Calculated properties

Calculations on bromellite (BeO) with r²SCAN+rVV10 yield a formation energy per atom of -3.02 eV per atom. Experiment gives BeO (P63mc) a formation enthalpy of -609.4 kJ/mol, or -3.158 eV/atom (298 K).

Calculations on Sr2Ga2O5(100) surface in Pbca with r²SCAN yield an adsorption energy E_ads of H2O on a surface metal or metalloid cation of -1.13 eV, an adsorption energy E_ads of NH3 on a surface metal or metalloid cation of -0.90 eV and a cation-site adsorption energy of H2O relative to that of NH3 of -0.22 eV.